DFT results

compound & case & method & remark & E$_{TS}$(covered) − E$_{TS}$(clean), both relative to the gas phase [eV] \\
\hline
CH$_{3}$CH$_{2}$OH(ad) → CH$_{3}$CH$_{2}$O(ad) + H(ad) on EtCp/Rh(111) (EtCp precoverage 1.9 × 10¹⁴ cm⁻²) & supercell area of 1.57 nm² & optB88-vdW//rev-vdW-DF2 & the same calculation in rev-vdW-DF2 missed its lab check on clean surfaces' barriers; it binds differently on the clean surface; the clean surface's cell may differ in width & -0.06 \\
reaction Ru(acac)2(CO)2* → Ru(acac)2(CO)* + CO* on Al-terminated RuAl(100) precovered with 1.9 CH3CH(CH2)CH3 per nm² & 1.61 nm² cell, acac: acetylacetonate & rev-vdW-DF2 & this method missed its lab check on clean surfaces' barriers; it binds differently on the clean surface & -1.28 \\